{"formula": "hexagonal Ag₂O", "sg": "#164", "xc": "r2SCAN", "remark": "the magnetic order is undecided", "largest atomic magnetic moment [μ_B]": 0.24, "magnetic polarization J [T]": 0.09, "absolute DOS spin polarization at EF [%]": 46, "energy gain of the FM state over the most stable alternative spin configuration [meV per magnetic atom]": 3}
{"formula": "BiBO3", "sg": "P21/c", "xc": "HSE06", "total (electronic + ionic) dielectric constant": 15}
{"formula": "Ga₂CaI₄", "sg": "#65", "xc": "r2SCAN+rVV10", "magnetic moment per atom [μ_B/atom]": 0.0}
{"formula": "Bi₂AgLu", "sg": "#129", "xc": "anisotropic Eliashberg theory in PBEsol", "Tc obtained by solving the anisotropic Eliashberg equations [K]": 0.0}
{"formula": "NbAg₃S₄", "sg": "#215", "xc": "r2SCAN", "magnetic moment per atom [μ_B/atom]": 0.0}
{"formula": "ZnBeCu₂", "sg": "#225", "xc": "r2SCAN", "average volume per atom [Å^3/atom]": 11}
{"formula": "Ag₃Rb₂CsAs₂", "sg": "#166", "xc": "r2SCAN+rVV10 with independent particles and r2SCAN+rVV10's gap, where absorption reaches 1 per μm", "E(α = 1 μm⁻¹) [eV]": 1.51}
{"formula": "TiMoO₁₀P₂", "sg": "#85", "xc": "r2SCAN+rVV10", "calculated density [g/cm^3]": 3.90, "atomisation energy per atom [eV atom⁻¹]": 5.82}
{"formula": "Ir₂TiLi", "sg": "#225", "case": "element: Ir", "xc": "r2SCAN", "average screening contribution to the Ir 4f7/2 shift [eV]": 0.25}
{"formula": "PdCaC₃", "sg": "#191", "xc": "r2SCAN", "magnetic moment per atom [μ_B/atom]": 0.0}
{"formula": "CsPaO3", "sg": "Pm-3m", "xc": "PBEsol", "isochoric thermal pressure coefficient γV at room temperature calculated with PBEsol [MPa/K]": 2.95, "absolute value of the thermal pressure coefficient at room temperature (PBEsol) [MPa/K]": 2.95}
{"formula": "W₂ThO₈", "sg": "#89", "xc": "r2SCAN", "magnetic moment per atom [μ_B/atom]": 0.0}
{"formula": "AgTlNa₂F₆", "sg": "#146", "xc": "r2SCAN", "magnetic moment per atom [μ_B/atom]": 0.0}
{"formula": "Li6Sb", "sg": "R-3m", "xc": "r2SCAN", "resistivity ρ at 300 K [micro-ohm cm]": 24}
{"formula": "K2TiP2", "sg": "Ibam", "xc": "r2SCAN+rVV10", "calculated Kane energy at the minimum direct band gap [eV]": 0.00}
{"formula": "Al₃Pd₂Y", "sg": "#191", "xc": "r2SCAN", "ρ(300 K) for 8 nm × 8 nm wire from r2SCAN [micro-ohm cm]": 21.2}
{"formula": "MoSiP", "sg": "C2/m", "xc": "r2SCAN", "average volume per atom [Å^3/atom]": 15}
{"formula": "MgBaSb₂", "sg": "#139", "xc": "r2SCAN+rVV10", "average volume per atom [Å^3/atom]": 32}
{"formula": "Na2CaSnTe4", "sg": "I-42m", "xc": "HSE06", "calculated minimum direct band gap [eV]": 1.21}
{"formula": "NbTlO₄", "sg": "#13", "xc": "HSE06", "calculated band gap Eg [eV]": 3.6}
{"formula": "AlIn₂AsTe₃", "sg": "#6", "xc": "r2SCAN with spin-orbit coupling", "valence-band-edge Rashba constant calculated with r²SCAN [eV Å]": 0.58, "valley splitting Δv of the valence band edge at the r²SCAN level [meV]": 0.000}
{"formula": "LuBa₂SbO₆", "sg": "#225", "case": "gap: HSE06, wavelength: 266, thickness: 500", "xc": "HSE06, changed by as much as spin-orbit coupling changes PBE's", "calculated E_gap with SO coupling [eV]": 5.41}
{"formula": "Zn₃K₂SiAs₄", "sg": "#21", "xc": "r2SCAN", "calculated density [g/cm^3]": 4.28, "energy relative to the most stable decomposition products [meV per atom]": 30, "atomisation energy per atom [eV atom⁻¹]": 2.67}
{"formula": "ICl₃", "sg": "#2", "xc": "r2SCAN+rVV10", "calculated Kane energy at the minimum direct band gap [eV]": 0.00}